Simulation summary

Crystal  Space group  Functional  Calculated smallest direct gap [eV]
Sr$_2$HfSnO$_6$ (strontium hafnium tin oxide)  Fm-3m, no. 225  HSE06+D3(BJ)  5.806